First-principles data

When SmCu2O4 in I41/a, #88 (ISPIN = 1) is calculated with DFT (PBE), the volume is 11.7 Å³/atom.
We ran vdW-DF3-opt2 on TlBiO2Br2 in Pmmn, #59 and found that its volume is 22.2 Å³/atom.
We ran r2SCAN+D4 on PBrCl3 in Cm and found that its formation energy is -0.68 eV/atom.
When MgCoNi2B2 in P6222, #180 (ISPIN = 1) is calculated with r2SCAN meta-GGA, the volume is 9.8 Å³/atom.
When Zr2Cu in P6222, #180 is calculated with r2SCAN meta-GGA (remark: the magnetic order is undecided), the largest atomic moment is 0.08 μB, the magnetisation is 0.03 T, the size of the spin polarisation at Fermi level is 6 % and the lead of parallel spins over the best other order is 1 meV per magnetic atom.
When HgReCl6 in P-31c, #163 is calculated with HSE06 hybrid DFT, the theoretical least direct gap is 2.52 eV.
We ran r2SCAN+rVV10 on La2RuI2 in P-3m1, #164 and found that its formation energy is -1.00 eV/atom.
We ran r2SCAN+U on Li2NbV3O8 in P4332, #212 (remark: the magnetic order is undecided) and found that its largest atomic moment is 1.51 μB and its magnetisation is 0.47 T.
We ran r2SCAN meta-GGA on Np2Ir3Al in P63/mmc, #194 and found that its largest atomic moment is 3.31 μB, its magnetisation is 0.00 T, its size of the spin polarisation at Fermi level is 0.0 % and its lead of parallel spins over the best other order is -163 meV per magnetic atom.
We ran HSE06 hybrid DFT on Fr2TaOF5 in I4mm, #107 and found that its theoretical least direct gap is 6.79 eV.
We ran r2SCAN+U on Cu2Mn3F10 in P1 and found that its magnetic moment is 0.87 μB/atom.
When CsCoMnO4 in R3, #146 is calculated with r2SCAN+U, the volume is 18.9 Å³/atom.